OH-terminated amorphous SiO₂ (4.1 OH nm⁻²), etch step (*O)3Si(OH) + HCOOH(g) → (*O)2Si(OCHO)(OH) + *OH (HCOOH breaking the Si-O back bond), surface Si with pre-reaction bonds to O of 1.59, 1.62, 1.64 and 1.65 Å, of which the 1.62 Å one breaks, lateral cell area 1.45 nm²
functional: r²SCAN+rVV10
remark: one patch of a glass that a learned potential made; one site of one small amorphous model; the surface is metastable, as it has a lower form
position of the slab's highest filled level prior to reaction, with the vacuum level set to zero: -8.14 eV
vacuum-referenced lowest unoccupied eigenvalue of the slab prior to the step: -1.93 eV
Δμz per cell (surface with adsorbed products − initial surface, z pointing out of the surface): -0.01 e Å